Computed values

[PBEsol+DMFT] ZrCoSi₂ (space group R3̄m): largest paramagnetic-state d-shell local moment at long times = 0.113 μB, maximum instantaneous local moment of a d shell = 1.313 μB, quasiparticle mass enhancement factor m*/m_b = 1.154
[r²SCAN] LaMnFeGe₂ (space group I4̄m2): volume = 19.1 Å3/atom
[HSE] Sc₂PdAu₃ (space group P4mm): computed E_gap = 0.00 eV
[GGA-PBEsol] La₄Hf₃ZrGe₄ (space group C2/m): E_form = -0.64 eV/atom
[GGA-PBEsol] tungsten diphosphide (WP₂) (space group Cmc2₁), -1% biaxial strain in the (001) plane: density of states within about 0.2 eV of the Fermi energy = 0.172 states/eV per atom, strain energy E_s = 3.801 meV/atom, avg. in-plane stress (+ = tension) = -4.306 GPa
[r²SCAN] ordered BaSe₀.₇₅Te₀.₂₅ (space group Pmmm): volume = 38.6 Å3/atom
[DD-r²SCANH] PbBiO₂F (space group P2₁/m), +1.5% uniaxial strain along [001], other dimensions held: computed E_gap = 4.04 eV
[DFT-LDA] FeC₂N₂SeS (space group Cm) (remark: not the ground state; doubtful: it includes the strain energy of another functional's geometry): E_form = 0.28 eV/atom
[r²SCAN] hexagonal close-packed iridium, +3.6% biaxial strain in the (11-20) plane: density of states within about 0.2 eV of the Fermi energy = 1.250 states/eV per atom, mean Fermi speed = 5.197 10⁵ m/s, strain energy E_s = 76.26 meV/atom, avg. in-plane stress (+ = tension) = 22.43 GPa
[GGA-PBEsol] MgCd2S3 (space group P-3m1), +1.5% biaxial strain in the (0001) plane (remark: without LO-TO splitting): highest-frequency Γ mode without LO–TO splitting = 305 cm^-1
[DSH+SOC] Ba₂Te₂SeS (space group P1), +2.4% biaxial strain in the (001) plane: computed E_gap = 1.69 eV
[AM05] ZrNbMo2N4 (space group Pmm2) (remark: doubtful: it includes the strain energy of another functional's geometry): E_form = -1.18 eV/atom
[vdW-DF2] B19 MoIr, +2% biaxial strain in the (001) plane (remark: doubtful: differences from other cells or methods may come from unequal k-meshes, smearings or other settings): lowest zone-centre optic mode frequency (negative when imaginary) = 27.11 cm^-1
[GGA-PBEsol] SnPb₃C₂Ge₂ (space group Pmm2), -1.6% biaxial strain in the (001) plane: density of states within about 0.2 eV of the Fermi energy = 0.310 states/eV per atom, strain energy E_s = 3.258 meV/atom, avg. in-plane stress (+ = tension) = -1.173 GPa
[PET-MAD-S 1.6 (machine-learned potential)] CdInPSe (space group R3m): K_0 = 57 GPa
[DFT-LDA] L12 AuTi₃: computed E_gap = 0.00 eV [observed: AuTi3 (A15, Pm-3n): band gap = 0 eV (a metal, no gap)]
[r²SCAN] Mo3In (space group P4/mmm): E_form = 0.24 eV/atom
[GGA-PBEsol] yttrium nickelate (YNiO₃) (space group R3̄c): ρ = 6.395 g/cm3, nearest-neighbor distance averaged over all atoms = 1.971 Å, length of lattice vector a = 5.356 Å, c = 12.27 Å, mean distance between the yttrium site and the 9 closest atoms = 2.477 Å
[GGA-PBEsol] ScAl4N5 (space group I-4m2): elastic stiffness coefficient c33 = 260.9 GPa, elastic stiffness coefficient c44 = 91.46 GPa, VRH Poisson's ratio = 0.310, speed of sound (longitudinal, polycrystalline) = 9.441 km s⁻¹, polycrystalline transverse sound velocity = 4.952 km s⁻¹, elastic Debye temperature θ_D = 737.5 K
[GGA-PBEsol] ScTaB₄ (space group Immm): K_0 = 265 GPa
[r²SCAN] NiIr₃ (space group Pm3̄m): ρ = 19.50 g/cm3, nearest-neighbor distance averaged over all atoms = 2.674 Å, length of lattice vector a = 3.782 Å, mean distance between the iridium site and the 12 closest atoms = 2.674 Å
[r²SCAN] MnZn₃Se₄ (space group P4̄3m): magnetic moment per atom = 0.62 μ_B/atom
[PET-OMAD-S (machine-learned potential)] Zr₂AgIn (space group Cmmm) (remark: without LO-TO splitting): highest-frequency Γ mode without LO–TO splitting = 220 cm^-1
[rVV10+U] double perovskite Ba₂HoSbO₆ (remark: not the ground state): magnetic moment per atom = 0.40 μ_B/atom